First-principles data

[PBEsol] Fe₆Be₃Ga₂Si₅(110) (space group P4/mmm, #123): surface energy per unit area = 1.85 J m⁻²
[r²SCAN] Ta3GaC (space group Cmcm), (011) surface: surface energy per unit area = 2.75 J m⁻²
[r²SCAN] BeO (space group P42/mnm), (100) surface: surface energy per unit area = 1.03 J m⁻²
[r²SCAN+rVV10] ThCu₅Sn(012) (space group Pnma, #62): surface energy per unit area = 1.79 J m⁻²
[r²SCAN+rVV10] Sb3AsO6 (space group P21), (110) surface: surface energy per unit area = 0.25 J m⁻²
[r²SCAN+rVV10] KAu₈Ga₁₄(001) (space group I4/mmm, #139): surface energy per unit area = 0.69 J m⁻²
[r²SCAN] YAg₂Zn₂(AsO₄)₃(001) (space group I4₁/acd, #142): surface energy per unit area = 1.04 J m⁻²
[r²SCAN+rVV10] Ag3SnGe3SiP6 (space group Cm), (11-2) surface (remark: may be polar): surface energy per unit area = 1.06 J m⁻²
[r²SCAN+rVV10] P₄O₆Se(102) (space group P2₁/c, #14): surface energy per unit area = 0.17 J m⁻²
[r²SCAN+rVV10] SrAs (space group P-62m), (10-10) surface: surface energy per unit area = 1.02 J m⁻²
[r²SCAN] CoAsO₄(130) (space group Cmmm, #65), no spin: surface energy per unit area = 1.46 J m⁻²
[r²SCAN] FeCoPt₂(212) (space group P4/mmm, #123): surface energy per unit area = 2.15 J m⁻²
[r²SCAN] Li₂CoSi₃(202̄1) (space group P6₃/mmc, #194), no spin: surface energy per unit area = 1.21 J m⁻²
[r²SCAN] Bi₂O₃(110) (space group P4̄2₁c, #114): surface energy per unit area = 0.40 J m⁻²
[r²SCAN+rVV10] ThTeS(112̄0) (space group R3m, #160): surface energy per unit area = 0.87 J m⁻²
[r²SCAN+rVV10] La₇Te₈(100) (space group P4₃32, #212): surface energy per unit area = 0.55 J m⁻²
[r²SCAN] ZrNb₇(104) (space group P4/mmm, #123): surface energy per unit area = 2.10 J m⁻²
[PBEsol] L10 PtHg(111): surface energy per unit area = 1.14 J m⁻²
[r²SCAN] K2TaNbO6 (space group R3m), (01-12) surface (remark: may be polar): surface energy per unit area = 0.92 J m⁻²
[r²SCAN] ScGe₃(211) (space group Pm3̄m, #221): surface energy per unit area = 0.50 J m⁻²
[r²SCAN] MAX-phase Ti₂GaC(101̄1): surface energy per unit area = 2.22 J m⁻²
[r²SCAN+rVV10] (NO)(B2F7) (space group P21), (10-1) surface: surface energy per unit area = 0.10 J m⁻²
[r²SCAN+rVV10] CsTaI₆(312) (space group C2/c, #15): surface energy per unit area = 0.20 J m⁻²
[r²SCAN] La2TaNbO2N4 (space group Pmn21), (100) surface: surface energy per unit area = 1.45 J m⁻²
[r²SCAN] Ag₂NbSbO₆(101̄4) (space group R3̄, #148): surface energy per unit area = 1.05 J m⁻²
[r²SCAN] Ca16Si14BAsN32 (space group P2), (102) surface: surface energy per unit area = 1.54 J m⁻²
[r²SCAN] BaFe₃PtSb₁₂(43̄1̄1) (space group R3̄, #148), no spin: surface energy per unit area = 1.04 J m⁻²
[r²SCAN+rVV10] Ca₄(O₂)F₆(113̄) (space group C2/m, #12): surface energy per unit area = 0.73 J m⁻²
[r²SCAN] wurtzite LiF(101̄0) (space group P6₃mc, #186): surface energy per unit area = 0.57 J m⁻² [measured: LiF (Fm-3m): surface energy = 0.34 J/m² (single crystal, solid-vapour)]
[r²SCAN+rVV10] B2AsP (space group P-4m2), (112) surface: surface energy per unit area = 2.00 J m⁻²
[r²SCAN] Tl₂BiSc₅Te₁₀(101̄) (space group C2/m, #12): surface energy per unit area = 0.36 J m⁻²
[r²SCAN] Cu₆Zn₆Al(001) (space group I4/mmm, #139): surface energy per unit area = 1.19 J m⁻²